Calculated properties

Cs2SrTe2 (P21/c), no spin | DFT-r2SCAN | density 3.79 g/cm³ | cohesive energy 3.04 eV/atom